We ran phonons at Γ and the response to a field (r2SCAN+rVV10) on SnInBiGeTe<sub>6</sub> in R3, no. 146 (temperature: 900, bands: hse06, carriers: electrons, doping: 19) and found that its ε<sub>static</sub> as supplied to AMSET is 23.6 and its effective POP energy is 15 meV.

We ran r2SCAN+U on CrGa<sub>2</sub>Cu<sub>3</sub>O<sub>6</sub> in P6<sub>3</sub>/mcm, no. 193 and found that its mean atomic volume is 11 A^3/atom.

We ran r²SCAN on BaGa2Si4 in Fddd and found that its shear modulus is 33 GPa and its Young's modulus E is 85 GPa.

When a (02-21) slab of Ta<sub>2</sub>CaSbO<sub>3</sub>N<sub>3</sub> in R3, no. 146 is calculated with r²SCAN, the γ<sub>surf</sub> is 0.9 J/m^2.

We ran HSE on DyTa3S6 in P6322 (remark: 4f levels left out) and found that its calculated E<sub>gap</sub> is 0.9 eV.

We ran r2SCANh on bismuth indate in Pnma, no. 62 (remark: with spin-orbit coupling) and found that its energy above the convex hull of competing phases is 53 meV atom⁻¹.

We ran r²SCAN on CuTcSc<sub>2</sub> in P4/mmm, no. 123 and found that its bulk elastic modulus is 108 GPa.

When HgAg<sub>2</sub>SiTe<sub>4</sub> in Pc, no. 7 is calculated with AMSET without the carriers' screening of phonons (r2SCAN's bands fitted to HSE06's, with spin-orbit coupling), the polar optical phonon (POP) fraction of intrinsic hole scattering at 600 K is 96 %, the ratio of the maximum p-type power factor along the best axis to the worst-axis power factor at the same carrier concentration (AMSET, 600 K) is 1.3, the maximum p-type power factor along the best axis at 600 K from AMSET is 10.2 μW/(cm K²), the p-type conductivity at p = 10¹⁹ cm⁻³ and 600 K (AMSET) is 30 S/cm and the μ<sub>h</sub> (p = 10¹⁹ cm⁻³, 600 K, AMSET) is 19 cm²/Vs.

When a (11-20) slab of MgSi<sub>11</sub>C<sub>11</sub> in P3m1, no. 156 is calculated with GGA-PBEsol, the work function Φ is 5.1 eV.

When molybdenum(IV) selenide in R3m, no. 160 is calculated with r2SCAN with the gap of HSE06, with independent particles, the highest principal refractive index n<sub>max</sub> (λ → ∞) is 3.89 and the single-oscillator energy E<sub>0</sub> is 3.7 eV.

We ran r2SCAN+rVV10 on NiHf3Se6 in P63cm and found that its enthalpy of formation is -1.3 eV/atom.

When silver diphosphide in P2<sub>1</sub>/c, no. 14 is calculated with r²SCAN, the bulk elastic modulus is 72 GPa.

We ran r²SCAN on iridium(VI) oxide in R-3c, no. 167 and found that its bulk elastic modulus is 131 GPa.

When In<sub>11</sub>YN<sub>12</sub> in P3m1, no. 156 is calculated with r2SCAN+rVV10, the shear modulus is 54 GPa and the Young's modulus E is 145 GPa.

When Cd<sub>13</sub>Cs<sub>12</sub>Te<sub>22</sub> in P2, no. 3 is calculated with r2SCAN+rVV10, the enthalpy of formation is -0.8 eV/atom.

When scandium monogermanide in Pnma, no. 62 is calculated with r²SCAN, the enthalpy of formation is -0.9 eV/atom.